DFT results

HfNbCu2 in Pm-3m | r2SCAN meta-GGA | magnetization M: 0.00 μB/atom
Fe$_2$O$_{14}$Zn$_{11}$ in P2/m | r2SCAN+U | ΔE$_f$: -1.69 eV per atom
Ge$_2$Ru$_3$ in R$\bar{3}$m | r2SCAN meta-GGA | ΔE$_f$: -0.01 eV per atom
Ga$_2$MnO$_6$Sr in P2$_1$/c | r2SCAN+U | ΔE$_f$: -2.34 eV per atom